Q: What does HSE06 give for rhombohedral MgPdO3 [R-3] (wavelength: 193)?
A: The HSE06 refractive index at 193 nm is 1.16 and the birefringence Δn (λ = 193 nm, HSE06 bands) is 0.359.